Computed values

InGaZnO<sub>4</sub> in the amorphous phase, O atom (bonded to 3 In and 1 Zn; 2.73 Å from the defect) at an O vacancy holding one H (charge +1; as H on metal; the missing O was bonded to 3 In and 1 Ga; nearest metals In at 2.1 Å, In at 2.2 Å, Ga at 2.3 Å, In at 2.3 Å and Ga at 3.3 Å); HSE06 on r2SCAN geometries (remark: such values missed their lab check; a learned potential made the glass); ¹⁷O NMR quadrupolar coupling parameter C_Q: 1.28 MHz